1. (11-20)-oriented intermetallic RhCu3Al6 surface (space group P3m1), film thickness 8.3 Å: r2SCAN ⟨dNN⟩ 2.451 angstrom, film thickness measured between the outermost atomic centers 6.349 angstrom, shortest nearest-neighbor distance 2.392 angstrom